{"formula": "Ta₂V₂Cr₇WMo₄", "sg": "I-42m", "xc": "optPBE-vdW", "remark": "doubtful: it includes the strain energy of another functional's geometry", "E_mix (ref. TaVW₄Mo₂ and TaVCr₄Mo₂, both P-4m2) [meV/atom]": 10.22}
{"formula": "TaVCr₂W₂Mo₂", "sg": "P-4m2", "xc": "vdW-DF-cx", "remark": "doubtful: it includes the strain energy of another functional's geometry", "E_mix (ref. TaVW₄Mo₂ and TaVCr₄Mo₂, both P-4m2) [meV/atom]": 35.60}